Simulation summary

formula, space group, case, functional, remark, result
Pb3SnSSe3, Cm, "(010)-oriented surface, film thickness 4.2 Å", HSE12+SOC, -, ionization potential 5.28 eV
NpSi2, C2/c, "substitutional tantalum impurity at the neptunium site (TaNp), 1-in-8 replacement", PBEsol, -, density of states within about 0.4 eV of the Fermi level 1.601 states/eV per atom; spin polarisation near the Fermi level 9.00 %; net spin moment of the cell 3.853 μB; largest spin moment on one atom 3.290 μB
Ti2MoAl, P4/mmm, "(110) surface, 11.4 Å film", rev-vdW-DF2, -, work function 4.70 eV
Ca8PdAu5Zn2, Fmm2, -, HSE06, -, calculated band gap 0.00 eV
WZnAl2, I-4m2, "substitutional molybdenum impurity at the tungsten site (MoW), 1-in-9 replacement", PBEsol, -, density of states within about 0.4 eV of the Fermi level 0.177 states/eV per atom
CoPd2, Immm, "(001) surface, 8.1 Å film", r2SCAN, -, density of states within about 0.2 eV of the Fermi level 0.671 states/eV per atom; spin polarisation near the Fermi level -64.09 %; largest spin moment on one atom 2.288 μB
In2GaAl2B3P8, P222, -, PBEsol, -, calculated band gap 0.48 eV
Cu3Au-type TiPt3, -, "substitutional gold impurity at the platinum site (AuPt), 1-in-24 replacement", PBEsol, -, density of states within about 0.4 eV of the Fermi level 0.920 states/eV per atom
Heusler NbNi2Ga, Fm-3m, "(110)-oriented surface, film thickness 6.3 Å", MACE-MPA-0 (machine-learned potential), -, surface energy 1.76 J/m²
Zr2Zn3, Cmcm, -, LDA, -, calculated band gap 0.00 eV
Zr2Ir3PtSi4, C222, "substitutional hafnium impurity at the zirconium site (HfZr), 1-in-6 replacement", PET-OMat-S (machine-learned potential), -, substitution energy 0.37 eV
Sr6V4AsO15, R3m, -, r²SCAN+D3(BJ)-ATM, -, largest spin moment on one atom 0.357 μB
CrIr3, Pm-3m, -, mBEEF, -, density of states within about 0.2 eV of the Fermi level 0.670 states/eV per atom; mean Fermi velocity 5.910 10⁵ m/s; spin polarisation near the Fermi level 37.05 %; largest spin moment on one atom 2.325 μB
PdNiSn4, P4/mmm, "(101) surface, 14.6 Å film", PBEsol, -, work function 4.23 eV
Co5CuAl6, Cmmm, "neutral Co vacancy (site 2 of 3), 36-atom cell, from the pure elements", PBEsol, -, formation energy 1.11 eV
Hf2PdSi2, C2/m, "Al substituting for Si (next to 5 Hf, 3 Pd and 1 Si), 1 in 12", BEEF-vdW, doubtful: it includes the strain energy of another functional's geometry, substitution energy 0.59 eV
NaCd7O8, Fmmm, two solute atoms near each other, HISS, doubtful: it includes the strain energy of another functional's geometry, interaction energy of the pair (negative for attraction) 0.085 eV
Sr3In2As4, C2/m, -, GW (G0W0 from r²SCAN), -, calculated smallest direct gap 1.026 eV
HgZn5S3Te3, P3m1, "substitutional aluminum impurity at the zinc site (AlZn) (site 1 of 5), 1-in-15 replacement", r2SCAN, -, lattice constant a 4.137 Å; lattice constant c 20.44 Å; mean distance from the doped site to its 4 nearest neighbours 2.421 Å; change in volume per atom 1.186 %
BaMgBiF, P4/nmm, "substitutional silver impurity at the magnesium site (AgMg), 1-in-8 replacement", HSE06, doubtful, net spin moment of the cell 1 μB
Ti3MnFe2, P4/mmm, "Ni substituting for Mn, 1 in 4", r2SCAN, -, lattice constant a 2.946 Å; lattice constant c 8.839 Å; mean distance from the doped site to its 8 nearest neighbours 2.577 Å; change in volume per atom -1.049 %
Zn3SiGe2C3S3, P31m, -, LDA, -, formation energy -0.10 eV per atom
ordered In0.4Al0.6P0.4As0.6, C2, "(100)-oriented surface, film thickness 18.2 Å", r²SCAN+SOC, -, electron affinity 3.40 eV
TiAg, -, "(101)-oriented film, ~14 Å thick, outermost Ag replaced by Cd", HSEsol, -, calculated band gap 0.00 eV